{"compound": "Mo2VReTe8", "space_group": "Imm2", "system": "+2% biaxial strain parallel to (010)", "method": "rev-vdW-DF2", "remark": "doubtful: the gap is so narrow that the bands may be inverted", "conduction-band effective mass [m_0]": 1.19}